Computed values

Calculations on ordered Mg0.25Cd0.75Te0.75Se0.25 (R3m, #160) with DFT-PBEsol (remark: doubtful) yield a direction-averaged optical dielectric constant of 7.704 and a direction-averaged n(0) of 2.776.